DFT results

| Formula | Case | Theory | Remark | Result |
|---|---|---|---|---|
| germanium dangling bond with two Ge neighbors and one O neighbor, near the interface between Ge(001) and Al2O3 | 0.8 Å deep in Ge, interface 1, top Al2O3/Ge(001) interface | HISS | one site in one model; one charge is only metastable; the same calculation in HSE06 failed its lab check on Si and SiC | +1/0 trap level above the germanium valence band edge -0.29 eV |
| near-interface Ge dangling bond with three Ge back-bonds at GeO2/Ge(001) in model 2 | in the germanium, 2.3 Å away from interface 1 | TASK | one site in one model; one charge is only metastable; the same calculation in HSE06 failed its lab check on Si and SiC | +1/0 trap level above the germanium valence band edge -0.53 eV; 0/-1 trap level above the germanium valence band edge -0.16 eV |
| germanium dangling bond with two Ge neighbors and one O neighbor, near the interface between Ge(001) and HfO2 | 0.3 Å inside the Ge from interface 2, where its bottom (001) surface meets HfO2 | DFT-HSE06 | one site in one model; this method failed its lab check on Si and SiC | 0/-1 trap level above the germanium valence band edge 0.03 eV |